Computed values

a-InGaZnO4 obtained at a quenching rate of 3 K ps⁻¹, O atom (neighbours Ga at 1.90 Å (which has 4 O), Ga at 2.06 Å (5 O), In at 2.17 Å (5 O), In at 2.27 Å (5 O); 3.26 Å from the defect) at an O vacancy (charge +2; the missing O was bonded to 1 In, 1 Ga and 2 Zn; nearest metals Zn at 2.1 Å, Zn at 2.2 Å, Ga at 2.2 Å, In at 2.3 Å and Ga at 2.9 Å) by r²SCAN with a full core hole (remark: such values missed their lab check; a learned potential made the glass) => O K-edge XAS onset shift vs. the same atom in the defect-free structure 0.48 eV, defect-induced shift of the same atom's O K-edge absorption centroid 0.16 eV